{"compound": "SrMnSbO6", "space_group": "P312", "method": "r2SCAN+U", "E_f [eV atom⁻¹]": -1.98}
{"compound": "AlGa2Ge2RuSc3", "space_group": "Amm2", "method": "DFT-r2SCAN", "E_f [eV atom⁻¹]": -0.80}